diamond-cubic Ge in Fd-3m, vacancy of Ge next to interstitial F, at the measured lattice, charge 0, spin 1/2, about Cs symmetry, nucleus: Ge with 4 Ge at 2.45 Å, 6.15 Å from the atom with the most spin | HSE06 (remark: sensitive to the k-mesh; the isotropic part lacks core polarization) | principal HFCC A(⁷³Ge), smallest in magnitude -8.28 MHz | intermediate-magnitude principal value of the ⁷³Ge hyperfine tensor -8.52 MHz | largest-magnitude principal value of the ⁷³Ge hyperfine tensor -12.2 MHz
gaseous NbI, name: niobium monoiodide | binary-encounter-Bethe (BEB) theory on G0W0 levels//ωB97X-D3(BJ) (remark: not checked against measurements) | maximum total ionisation cross section by electron impact 13.5 Å² | electron kinetic energy at the ionisation cross-section peak (E_peak) 51 eV
Ni(Me-amd)2 adsorbed on Al-terminated Ni2Al3(10-11), Me-amd: N,N'-dimethylacetamidinate | detailed balance with unit sticking on optB88-vdW//rev-vdW-DF2 (remark: the same calculation in rev-vdW-DF2 missed its lab check on binding energies; some starts fell apart, so it may be short-lived) | log10(k_d/s⁻¹) for desorption at 200 °C -36.7 | log10(k_d/s⁻¹) for desorption at 300 °C -26.6 | log10(k_d/s⁻¹) for desorption at 400 °C -19.4
amorphous indium gallium zinc oxide with an atomic ratio of In:Ga:Zn = 2:3:1, Zn atom (bonded to 4 O; 3.43 Å from the defect) at an O vacancy (charge +2; the missing O was bonded to 1 In and 2 Ga; nearest metals Ga at 2.4 Å, In at 2.5 Å, Ga at 3.4 Å, In at 3.4 Å and Ga at 3.4 Å) | r²SCAN (remark: not checked against measurements; a learned potential made the glass; includes a lasting rearrangement of the glass; without the cell's charged background, about 0.2 eV higher per unit of positive charge; with the core hole its sign may differ) | initial-state ΔBE(Zn 1s) vs. the Zn mean in the defect-free film -0.41 eV | Zn 1s binding energy shift in the initial-state approximation, relative to the same atom without the defect -0.14 eV
SiH3CH3 on the N(CH3)2-modified TaSi2(10-12) slab (silicon termination, initial N(CH3)2 surface density 3.9 per nm²), surface cell area 1.53 nm² | r²SCAN+rVV10//rev-vdW-DF2 (remark: a rough estimate, and no saddle) | energy barrier for the molecule to penetrate the adlayer, relative to the gas phase 0.15 eV
otherwise H-covered diamond(001)-2×1, reaction H(g) + NH2* → NH* + H2(g) (abstraction by a radical) at a surface C atom, a neighbouring C bears H, 1.01 nm² cell | HSE06-D3(BJ)//r²SCAN+rVV10 (remark: not checked against measurements) | adsorption energy before reaction, E(adsorbed) − E(separated) -0.01 eV | reaction energy after desorption of the gaseous product, relative to the separated reactants -0.15 eV | pre-desorption reaction energy, from separated reactants to adsorbed products -0.23 eV | desorption energy E_des (gaseous product) 0.07 eV
β-gallium oxide, C_i | DD-RSH-CAM | nearest-neighbour distance d_NN of C (neighbour: O), charge -1 1.31 angstrom | nearest-neighbour distance d_NN of C (neighbour: O), charge -2 1.40 angstrom
Ta(110) whose terrace holds 0.8 F atoms per nm², etch step *TaF4 + *F → TaF5(g) (the Ta is an adatom, and takes F from the terrace), 1.23 nm² surface cell | rev-vdW-DF2//r²SCAN+rVV10 (remark: not checked against measurements; other bonds change too) | ΔE_rxn including desorption of the products 2.85 eV | surface reaction energy before product desorption 0.34 eV | desorption energy of the product molecule 2.52 eV | E_des (from the most stable adsorbed form found) 1.68 eV
pristine Mo(110) slab, band of the antisymmetric Mo-C stretch of C bonded to three Mo, O and W (the 3rd highest in wavenumber of 3 such; one mode per cell) at the reacting site after the step W(CO)6 → W(CO)5* + CO*, cell area 1.1 nm² | r²SCAN+rVV10 (remark: not checked against measurements; the product may have lower forms) | IR band intensity per simulation cell (electric field along the surface normal) 0.2 km/mol
amorphous InZnO_x (In/Zn = 1/3), Zn atom (bonded to 3 O; to 4 O without the defect; 2.25 Å from the defect) at an O vacancy with one H 3.4 Å away (charge -1; as H on metal; the missing O was bonded to 3 In and 1 Zn; the metals nearest to the vacant site are In at 1.7 Å, Zn at 2.0 Å, Zn at 2.2 Å, Zn at 2.7 Å and Zn at 3.0 Å) | r²SCAN (remark: such values missed their lab check; a learned potential made the glass; it may ionize in a larger cell; metals trap two of the electrons, and in HSE06 such forms are almost never as stable as charge +1) | C_Q(⁶⁷Zn) 46.3 MHz | quadrupolar asymmetry 0.66
theta-alumina, N_O-Si_Al, 0 charge state, 4-fold coordinated O site, Cs symmetry | RPBE at r²SCAN's lattice | N–Si bond length at the defect 1.677 angstrom
SiO2 (amorphous, surface OH: 4.1 nm⁻²), band of the skeletal bend at N bonded to two C and Hf (mixed with the skeletal bend at Hf bonded to N and four O; one mode per cell) at the reacting site after the step O-H* + (O)2Hf(NEtMe)2* → (O)3Hf(NEtMe)* + HNEtMe (earlier: Hf(NEtMe)4 binds at O-H and loses NEtMe as HNEtMe, then the grafted group loses NEtMe as HNEtMe to another O-H), cell area 1.5 nm² | PBEsol (remark: such values missed their lab check in r2SCAN+rVV10; one small patch, and a learned potential made the glass; the product may have lower forms) | harmonic vibrational frequency 411 cm-1
hafnium disilicide in Cmcm, orthorhombic, free-standing 1.18 nm thick (110) film, [1-10] transport at 300 K, 20-atomic-layer slab with two Si-terminated surfaces, each cleaved 0.38 Å above the underlying Si layer | r²SCAN (remark: not checked against measurements) | ballistic conductance per unit width for a Fermi level shift of -0.2 eV 3.25 G₀/nm | ballistic conductance per unit width for a Fermi level shift of -0.1 eV 3.15 G₀/nm | ballistic conductance per unit width for a Fermi level shift of +0.1 eV 3.73 G₀/nm | ballistic conductance per unit width for a Fermi level shift of +0.2 eV 3.56 G₀/nm
InP(001)-(2×2):H, reaction Sb2(g) → Sb2* (adsorption of a growth species), H:dimer ratio 1:1, 1.39 nm² cell | r²SCAN+rVV10 (remark: its k-points omit Γ, so the gap may be too wide) | top of the occupied states of the slab before adsorption, relative to vacuum -5.05 eV | vacuum-aligned LUMO of the slab without the adsorbate -3.59 eV | energy of the highest occupied slab level after adsorption, vacuum-referenced -4.95 eV | lowest unoccupied level of the slab with the molecule adsorbed, relative to vacuum -4.02 eV
silicon carbide in P6_3mc, hexagonal, interstitial Al at the C core of the basal 90° Shockley partial, 4H polytype, Burgers vector 1/3⟨1-100⟩, line along ⟨11-20⟩, glide plane (0001), core structure: glide set, with the double-period reconstruction, one defect per 12.3 Å of line | r²SCAN (remark: not checked against measurements) | ε(+1/-1) − E_VBM,bulk at the core 1.26 eV | +3/+1 charge-state transition energy in the bulk crystal, away from the dislocation, referenced to the bulk valence band edge 1.76 eV
ordered Hf0.5Zr0.5O2 in Pc, monoclinic, Si_Hf-Sr_Hf, polar orthorhombic phase, Hf and Zr in alternate (001) planes, charge -1, spin 1/2, about C1 symmetry, nucleus: Si with 4 O at 1.66 to 1.68 Å, part of the defect, 3.02 Å from the atom with the most spin | r²SCAN on HSE06 geometries (remark: this charge is never the stable one; the isotropic part lacks core polarization) | ²⁹Si isotropic hyperfine coupling constant 15.8 MHz | silicon-29 dipolar hyperfine coupling constant (A∥ − A_iso)/2 -0.53 MHz
halite-structure MgO with 2 Sc at Mg sites plus 1 Mg vacancy, 16 formula units per cell, lowest-energy arrangement found, fully relaxed cell, Fmm2 | r²SCAN+rVV10 (remark: not checked against measurements) | effective coordination number (ECN) of scandium 5.9 | maximum Sc displacement from the ideal position 0.12 angstrom | maximum O displacement from the ideal position 0.12 angstrom
orthorhombic Hf0.5Zr0.5O2 thin film between (111)-oriented TiN electrodes, with 5.6 additional oxygen atoms per square nanometer, N atom (bonded to 5 Ti at 1.98 to 2.12 Å; 2.2 Å from the defect's centre; 1.0 Å into the electrode from the electrode's outer plane that the polarization points towards) at a Ti vacancy (2.3 Å into the electrode from the electrode's outer plane that the polarization points towards) in a stack | PBEsol ΔSCF on r²SCAN geometries (remark: atoms' shifts narrowly missed their lab check; one small model of the interface; the oxide has a head-to-head domain wall) | Fermi-level-referenced N 1s binding energy (calibrated with one measured line) 397.25 eV | shift in the nitrogen 1s binding energy from its average in the interior of the electrode in the structure without the defect 0.02 eV | initial-state term of the N 1s XPS chemical shift, measured from the mean peak position within the electrode of the model without the defect -0.07 eV | N 1s CLS, final-state part (ref. electrode interior mean, no defect) 0.09 eV
Ru in P63/mmc, cleavage through a sheet of Ni on Ru sites in the (0001) plane, 3.95 Ni per nm² or 1 per 4 primitive cells of the plane, neutral cell, cut between atomic planes 2.13 Å apart | r²SCAN | unrelaxed E_sep (opening δ = 2.2 Å) 5.052 J m⁻² | decohesion energy for complete rigid separation 5.531 J m⁻²
In2O3 in the amorphous state, In atom (bonded to 5 O; to 4 O without the defect; 2.87 Å from the defect) at interstitial H (charge -1; as a hydroxyl; nearest metals In at 2.5 Å, In at 2.7 Å, In at 2.8 Å, In at 2.9 Å and In at 2.9 Å) | r²SCAN (remark: not checked against measurements; a learned potential made the glass; it may ionize in a larger cell; metals trap two of the electrons, and in HSE06 such forms are almost never as stable as charge +1; includes a lasting rearrangement of the glass; without the cell's charged background, about 0.2 eV higher per unit of positive charge; with the core hole its sign may differ) | initial-state ΔBE(In 1s) vs. the In mean in the defect-free film 0.45 eV | In 1s binding energy shift in the initial-state approximation, relative to the same atom without the defect -0.15 eV
third transition state in the aqueous cleavage of the Si-O bond of SiF3-OHf(OH)3 (a cluster model of a silicate of Hf) by HF, 3 further explicit waters, etchant at 1 mol/L, associative path; at this point: Si-O forms | B3LYP-D4/C-PCM | length of the Si–O bond to the leaving group 1.720 angstrom | magnitude of the imaginary vibrational frequency 56 cm-1 | forming Si–O bond distance 2.944 angstrom | ∠(incoming group···central atom–leaving group) 73 degrees
amorphous InZnO_x (In/Zn = 1/2), O atom (bonded to 3 In and 1 Zn; 3.86 Å from the defect) at interstitial H (charge -1; as a hydroxyl; nearest metals In at 2.4 Å, Zn at 2.5 Å, Zn at 2.5 Å, In at 2.6 Å and Zn at 3.4 Å) | r²SCAN (remark: such values missed their lab check; a learned potential made the glass; it may ionize in a larger cell; metals trap two of the electrons, and in HSE06 such forms are almost never as stable as charge +1) | nuclear quadrupole coupling constant C_Q of ¹⁷O -1.33 MHz | quadrupolar asymmetry 0.48
wurtzite gallium nitride, B_Ga-Va_N, spin state with total moment 1 μB for defect charge +2 and 0 μB for defect charge +1, metastable form of the defect at charge +1 | DD-r²SCAN (remark: one charge is never the lowest (negative U); such barriers missed their lab check, and real ones can be far lower) | Marcus barrier for electron capture in charge state +2 0.74 eV | ΔE_b for hole capture, q = +1 (classical, from potential energy curves along the configuration coordinate) 0.00 eV | Marcus activation energy for hole capture by the defect in charge state +1 0.00 eV
reaction Ni(Me-amd)2* → Ni(Me-amd)* + Me-amd* on Al/Ni-terminated NiAl(110) precovered with 2.4 Me-amd per nm², 1.64 nm² cell, Me-amd: N,N'-dimethylacetamidinate | optB88-vdW//rev-vdW-DF2 (remark: the same calculation in rev-vdW-DF2 missed its lab check on clean surfaces' barriers; the barrier may be far too high, as the path may not begin at the reactant's lowest pose; the saddle has no imaginary mode on a rigid slab; any barrier to entering the layer is left out) | apparent activation energy relative to the gas-phase reactant -1.32 eV
2H-aluminum nitride, Y_Al-Va_Al, charge -2, spin 1/2, about Cs symmetry, nucleus: N with 4 Al at 1.87 to 2.23 Å, 2.82 Å from the atom with the most spin | HSE06 | isotropic hyperfine parameter A_iso of ¹⁴N 9.71 MHz | dipolar hyperfine coupling T of ¹⁴N (A∥ = A_iso + 2T) 3.18 MHz | quadrupolar coupling constant C_Q for nitrogen-14 0.43 MHz | η_EFG 0.22 | N↑ − N↓ in the atom's Voronoi cell 0.059 electrons | s contribution to the site's PAW-sphere spin magnetisation 0.004 electrons
beta-silicon nitride, Hf_Si-Mg_Si, most stable configuration of each charge state | HSE06 (remark: not checked against measurements) | V_rel (q = 0) 18.2 Å3 | dE_f/dε for biaxial strain in the (001) plane, tension positive, q = 0 -615 meV/% | rate of change of the formation energy with uniaxial-stress tensile strain along [100], q = 0, lowest value over orientations -310 meV/% | rate of change of the formation energy with uniaxial-stress tensile strain along [100], q = 0, highest value over orientations -108 meV/%
Mo2C in Pbcn, Zn on Mo's site | RPBE on r²SCAN geometries (remark: not checked against measurements) | dissolution energy of Zn with elemental bulk Zn and Mo as reference states 1.65 eV
the reaction Ti(CH3C(CH3)O)* → Ti* + CH3C(CH3)O* on Si/Ti-terminated C54-TiSi2(131) (axes a < b < c) | rev-vdW-DF2 | transition-state Ti–O bond length for the bond being broken 3.12 angstrom | modulus of the imaginary harmonic frequency of the transition structure on a rigid slab 64 cm-1 | Bader charge on the adsorbate in the transition state (net) 0.26 e | ZPVE correction to the forward barrier height -0.02 eV
gas-phase abstraction MoH2(EtCp)2 + NH2 → MoH(EtCp)2 + NH3 | ωB97X-D3(BJ) | Mo Hirshfeld charge (first product) 0.36 e | d(N–H) of the new bond in the second product 1.01 angstrom | BO_Mayer(N–H) of the new bond in product 2 1.00 | Hirshfeld atomic charge of N in the second reaction product -0.33 e
aqueous Si-O scission with HF2⁻ as the etching species (Si(OSiH3)(OH)2-OSiH3 cluster for SiO2), extra explicit waters: 6, etchant: 1 M, mechanism: associative | ωB97M-V/SMD//B3LYP-D4 (remark: this method missed its lab check; in ωB97M-V/SMD it lies below a neighboring minimum, so is no barrier from that side) | relative free energy of the second transition structure (H transfer) at 25 °C, with the sum of the isolated reactants set to zero 36.6 kJ/mol
monoclinic (P21/c) Hf0.5Zr0.5O2 with Y on 6.25% of cation sites and H on 3.12% of anion sites, relaxed lattice parameters and positions (zero stress), one Hf15Zr15Y2O62H2 SQS, no configurational averaging | LDA (remark: not checked against measurements) | average high-frequency dielectric constant ε_∞ 5.09
amorphous SiO2 on amorphous InGaZnO4 (model 2), added N atom (bonded to 2 Ga at 1.91 to 1.95 Å, 1 Zn at 1.95 Å and 1 In at 2.17 Å; 2.2 Å into the amorphous InGaZnO4 from the interface) at an O vacancy with added N (charge -1; 2.2 Å into the amorphous InGaZnO4 from the interface) in a stack | PBEsol ΔSCF on HSE06 geometries (remark: atoms' shifts narrowly missed their lab check; one small model of the interface; includes a wider rearrangement of the stack) | XPS binding energy of N 1s from the valence-band edge of amorphous InGaZnO4, with single-line calibration to experiment 395.32 eV